crystal & symmetry & case & theory & remark & result \\
\hline
WSeTe & - & two-dimensional (2D) nanosheet, uniaxial strain of +2% in the sheet plane, transverse to the shortest primitive vector, no Poisson relaxation & GLLB-SC & - & electron effective mass m* 0.31 m_0 \\
Ba3PbO & Pm-3m & fixed Sr3PbO cell & MACE-MPA-0 (machine-learned potential) & - & shear modulus (VRH average) 38.89 GPa; Young's modulus (Voigt–Reuss–Hill average) 99.87 GPa; elastic stiffness coefficient c11 140.3 GPa; elastic stiffness coefficient c12 45.46 GPa; elastic stiffness coefficient c44 34.05 GPa; Hill-averaged Poisson ratio 0.284 \\
ordered WGe0.5Si1.5 & P2/m & - & PBEsol & - & E_f -0.33 eV per atom \\
MgZn2O3 & Cmc21 & +3% biaxial strain in the (001) plane & PBEsol & - & a 3.360 Å; unit-cell parameter b 17.34 Å; lattice parameter c 4.990 Å; theoretical density 4.640 g/cm3; mean nearest-neighbor separation 1.992 Å; d_min(Zn–first shell) 1.988 Å \\
CdZn5O6 & P3m1 & ε_biax = +1% in the (0001) plane, all other strains zero & PBE & - & mean nearest-neighbor separation 2.025 Å; d_min(Cd–first shell) 2.177 Å; maximum distance from Cd to its first-shell neighbors 2.261 Å \\
SrRu2HfO6 & Fm-3m & - & PBEsol & - & average DOS within approximately ±0.2 eV of the Fermi level 0.730 states/eV per atom; spin polarisation of the electronic states near the Fermi level -49.52 %; maximum site-projected spin moment 0.533 μB \\
Ba2TiPbO6 & P4/mmm & - & PBE & - & cell volume per atom 14.7 Å³ per atom \\
K2Mn3O4 & C2/c & - & r²SCAN & - & magnetization M 0.00 Bohr magnetons per atom \\
GaBAsP & R3m & - & LDA & - & cell volume per atom 16.7 Å³ per atom \\
TiTaO4 & I4_1md & - & PBEsol & - & cell volume per atom 11.1 Å³ per atom \\
ordered MgGe0.5Si0.5O3 & R3 & under biaxial strain of +2% in the (0001) plane & LDA & - & calculated minimum direct band gap 4.215 eV \\
ZrVN2 & Imm2 & - & r²SCAN & doubtful: it includes the strain energy of another functional's geometry & E_f -1.36 eV per atom \\
ordered Zr0.5Ti0.5Si & Pmn2_1 & uniaxial strain ∥ [010]: -4.5%, transverse dimensions constant & PBEsol & doubtful: the average over energy may be far from the value at the Fermi level itself, and can even change the other way & average DOS within approximately ±0.2 eV of the Fermi level 0.283 states/eV per atom \\
CuCo2AlO4 & C2/m & under biaxial strain of -1% in the (001) plane & PET-OMat-S (machine-learned potential) & - & cell volume per atom 10.0 Å³ per atom \\
InHgO & P4/mmm & - & LDA & - & average DOS within approximately ±0.2 eV of the Fermi level 0.338 states/eV per atom; average electron speed at the Fermi level 7.790 10⁵ m/s; elastic stiffness coefficient c11 123.4 GPa; elastic stiffness coefficient c12 104.1 GPa; elastic stiffness coefficient c13 60.56 GPa; elastic stiffness coefficient c33 99.91 GPa \\
TaVSe5 & I4mm & pressurized to 1.5 GPa & PBEsol & - & a 6.570 Å; lattice parameter c 11.37 Å; theoretical density 4.243 g/cm3; mean nearest-neighbor separation 2.311 Å; d_min(Ta–first shell) 2.338 Å; maximum distance from Ta to its first-shell neighbors 2.439 Å \\